crystal	space group	system	method	result
YBiV$_2$O$_8$	#119	(100) surface, 10.8 Å film	r2SCAN+rVV10	γ$_{surf}$ 0.6 J/m²
PdGeS$_2$Te	#12	-	r2SCAN+rVV10	m$_h$* (harmonic average over directions) 0.705 m₀
NiSn$_3$	#176	(10-10) surface, 12.2 Å film	HSE06	density of states within about 0.2 eV of the Fermi energy 0.335 states/eV per atom
Zr$_2$Cu$_2$Ga$_3$	#11	neutral gallium-site vacancy (V$_{\mathrm{Ga}}$) (3-fold site), 28-atom cell	r²SCAN	density of states within about 0.4 eV of the Fermi energy 0.457 states/eV per atom